First-principles data

According to r2SCAN+rVV10, AlPTe4 [P-42c] has a net magnetic moment μ of 0.0 μB/atom.
At the DFT (r2SCAN) level, V2N [P42/mnm] (remark: the magnetic order is undecided) shows a largest site-resolved magnetic moment of 0.18 μ_B, a saturation magnetization of 0.00 T, a magnitude of the spin polarisation P at the Fermi energy of 0.00 % and an energy of the lowest non-ferromagnetic order relative to the ferromagnetic state of 0.0 meV per magnetic atom.
At the DFT (r2SCAN) level, Be3As2 [#2] shows a mean atomic volume of 15 A^3/atom.
At the r2SCAN+rVV10 level, orthorhombic KAlO2 shows a ΔEf of -2.9 eV per atom. In the lab, it shows a formation enthalpy of -1141 kJ/mol (298 K).
At the DFT (r2SCAN) level, the (121) facet of BeGaBO4 [#82] (remark: may be polar) shows a surface energy per unit area of 1.5 J/m^2.
At the hybrid DFT (HSE06) level, InGaAsP [#25] shows a computed electronic band gap of 1.1 eV.
At the DFT (r2SCAN) level, RbCuHfS3 [#63] (temperature: 300) shows a κL along c at 300 K (r2SCAN-BTE) of 3.22 W/(m·K).
At the r2SCAN+rVV10 level, AgMoIO6 [P-421m] shows a mean atomic volume of 14 A^3/atom.
At the r2SCAN+rVV10 level, K2Mg3Te4 [#21] shows a mean atomic volume of 34 A^3/atom.
At the DFT (r2SCAN) level, the (101) facet of Ti5Si4 [#62] shows a surface energy per unit area of 2.0 J/m^2.
According to r2SCAN+rVV10, HgZnGeS4 [I-4] has a bulk modulus B0 of 43 GPa.
At the r2SCAN+rVV10 level, CrO2 [#60] shows a width of the energy window where the principal components of Re ε differ in sign of 0.00 eV, a C* (CIE L*C*h) of 3, a lightness L* of 51, a redness (a*) of -3, a b* component in CIE L*a*b* color space of 0.0 and an α_sol (flat surface) of 68 %.